## TiMoCu in P4/nmm, #129
TM results
formation energy: -0.15 eV/atom